DFT results

* tin selenide (Sn3Se4) (space group C2/m): MACE-MPA-0 (machine-learned potential) incompressibility 31 GPa
* TaRu2Al5 (space group I4/mmm), at 6 GPa: PET-OMAD-S (machine-learned potential) incompressibility 173 GPa